vdW-DF-C09 predicts that BaO4I2 (Ccce) (remark: doubtful: it relaxed to a cell whose proportions differ from the given one's by over 8%) has a mean atomic volume of 20.0 Å^3/atom.